We ran r2SCAN on HSE06 geometries on the oxygen-germanium pair (O_N–Ge_Al) in 2H-aluminum nitride (charge +1, spin 1/2, about Cs symmetry, nucleus: Al with 1 O at 1.83 Å and 3 N at 1.86 to 1.89 Å, 3.29 Å from the atom with the most spin, mean of 2 alike) (remark: this charge is never the stable one) and found that its ²⁷Al nuclear quadrupole coupling constant (NQCC) is 7.32 MHz and its net unpaired spin inside the atomic Voronoi polyhedron is 0.004 electrons. When platinum on the aluminum site (Pt_Al) in corundum (aluminium oxide) (charge 0, spin 1/2, about C1 symmetry, nucleus: Al with 6 O at 1.84 to 1.99 Å, 2.81 Å from the atom with the most spin) is calculated with PBEsol on HSE06 geometries, the ²⁷Al nuclear quadrupole coupling constant (NQCC) is 1.66 MHz and the net unpaired spin inside the atomic Voronoi polyhedron is -0.001 electrons.